Si vacancy near the interface of nitridated SiO2 with the polar faces of 4H-SiC, 6.4 Å into the 4H-SiC from interface 2, the C face, (000-1), of 4H-SiC against nitrided SiO2, at a site bonded to 4 C by hybrid DFT (HSE06) (remark: one site in one model) -> total spin magnetic moment (q = -4) 0.00 Bohr magnetons, R_min(C-C) across the vacancy (charge -4) 3.37 Å
O vacancy with 2 N in place of 2 O beside it near the interface of monoclinic HfO2(001) on amorphous SiO2, 0.2 Å inside the m-HfO2 layer, measured from interface 1 by hybrid DFT (HSE06) (remark: one site in one model; involves a charge at which two N have bonded as N2 or its anion; the defect moves or rebonds away from this site; its depth differs with its charge) -> total spin magnetic moment (q = +6) 0.00 Bohr magnetons
an O vacancy with added N near the interface of amorphous ZrO2 on amorphous SiO2, 1.2 Å into the amorphous ZrO2 from interface 1 by hybrid DFT (HSE06) (remark: one site in one model; the defect moves or rebonds away from this site) -> total spin magnetic moment (q = +4) 1 Bohr magnetons, shortest bond length of the N atom, to O, charge state +4 1.316 Å, intrinsic atomic orbital (IAO) partial charge of N in charge state +4 0.07 e, Hirshfeld spin population of the most spin-polarized atom, N, charge state +4 0.53 Bohr magnetons
As_Ga point defect near the Al2O3/As-terminated GaAs(001) heterointerface, distance 2.5 Å into GaAs from interface 2, As-terminated (001) lower face of GaAs meeting Al2O3, site coordinated by 4 As by hybrid DFT (HSE06) (remark: one site in one model) -> total spin magnetic moment (q = 0) 0.00 Bohr magnetons, distance from the As atom to its nearest bonded neighbour, As, charge state 0 2.445 Å, intrinsic atomic orbital (IAO) partial charge of As in charge state 0 0.13 e
H_i near the a-La2O3/a-SiO2 interface, 4.0 Å from interface 1 in a-La2O3, coordinated by 1 La and 1 O in the +1 charge state and by 3 La in the -1 charge state by hybrid DFT (HSE06) (remark: one site in one model) -> total spin magnetic moment (q = +1) 0.00 Bohr magnetons, shortest bond length of the H atom, to O, charge state +1 0.983 Å, intrinsic atomic orbital (IAO) partial charge of H in charge state +1 0.35 e
an N vacancy with added H near the interface of Al2SiO5 on GaN(0001), 0.8 Å into the GaN from interface 2, the N face, (000-1), of GaN against Al2SiO5 by hybrid DFT (HSE06) (remark: one site in one model; its depth differs with its charge) -> total spin magnetic moment (q = -2) 0.00 Bohr magnetons, shortest bond length of the H atom, to Si, charge state -2 1.449 Å, intrinsic atomic orbital (IAO) partial charge of H in charge state -2 -0.20 e
near-interface Ga_Si in an a-SiO2/a-InGaZnO4 stack, distance to interface 1 = 5.7 Å, in a-SiO2, O coordination number 4 by hybrid DFT (HSE06) (remark: one site in one model) -> total spin magnetic moment (q = 0) 1 Bohr magnetons, shortest bond length of the Ga atom, to O, charge state 0 1.749 Å, intrinsic atomic orbital (IAO) partial charge of Ga in charge state 0 1.24 e, Hirshfeld spin population of the most spin-polarized atom, O, charge state 0 0.64 Bohr magnetons